Calculated properties

formula & symmetry & system & functional & remark & μ_Rh in the PAW sphere at defect charge state q = 0 [μ_B] & μ_Rh in the PAW sphere at defect charge state q = -1 [μ_B] & μ_Rh in the PAW sphere at defect charge state q = -2 [μ_B] \\
\hline
WO3 & P21/c & Rh substituting for W (RhW) & r²SCAN & the spin is unsure & 1.20 & 0.90 & 0.47 \\